Computed values

[DFT-LDA] tetragonal AsMo8Si15 (P4mm): net magnetic moment μ = 0.00 μB per atom
[r2SCAN meta-GGA] SmIr2Si2 (I4/mmm), (001) surface: γ_surf = 1.63 J m⁻²
[HSE06 hybrid DFT] triclinic Hf2O7Tm2 (P1) (remark: 4f levels left out): calculated lowest direct bandgap = 6.03 eV
[the study of a defect (r2SCAN+rVV10, against HSE06's band edges)] Hg2SbF6 (P-1), interstitial H: defect formation energy for a midgap Fermi level, minimized over the allowed atomic chemical potentials = 1.31 eV